DFT results

compound	system	functional	remark	result
hydroxylated α-cristobalite SiO2(101) with 4.9 single silanols per nm²	reaction O-H* + VO(OiPr)3 → O-V(OH)(OiPr)3* (addition across a double bond), surface cell area 1.63 nm²	rev-vdW-DF2//r2SCAN+rVV10	not checked against measurements	ΔE_ads before reaction (negative if bound) -1.21 eV; reaction energy from separated reactants to product -0.54 eV; energy of reaction from isolated reactants to product, at the best site identified -0.87 eV
a-Si3N4 (NH2 areal density = 4.3 nm⁻², NH areal density = 4.3 nm⁻²)	etch step (*N)3Si(OH) + H2O(g) → (*N)2Si(OH)2 + *NH (H2O breaking the Si-N back bond), reacting Si: initial d(Si-O) = 1.65 Å, d(Si-N) = 1.73, 1.78, 1.79 Å, 1.79 Å bond broken, 1.16 nm² supercell	rev-vdW-DF2//r2SCAN+rVV10	not checked against measurements; one patch of a glass that a learned potential made; one site of one small amorphous model; the surface is metastable, as it has a lower form	energy of adsorption before reaction (negative = favourable) -0.80 eV
hydrogen-passivated Si(100)-2×1 surface with one H bonded to each dimer Si atom	reaction Si-H* + P(NMe2)3 → Si-P(NMe2)2* + HNMe2 (ligand exchange on a hydrogen-ended surface), 1.18 nm² surface cell	HSE06-D3(BJ)//r2SCAN+rVV10	not checked against measurements	pre-reaction adsorption energy (negative = energetically favorable) -0.60 eV; E(separated products) − E(separated reactants) -0.55 eV; ΔE_rxn (separated reactants → separated products, best site found) -0.69 eV